ferroelectric SBT, Ba replacing Sr (BaSr) by DD-RSH-CAM (remark: this charge state isn't settled) → shortest Ba–O separation, defect charge +2 2.58 Å, off-centre displacement of the Ba atom at charge +2 0.08 Å, shortest Ba–O separation, defect charge +1 2.64 Å, off-centre displacement of the Ba atom at charge +1 0.05 Å, shortest Ba–O separation, defect charge 0 2.62 Å, off-centre displacement of the Ba atom at charge 0 0.02 Å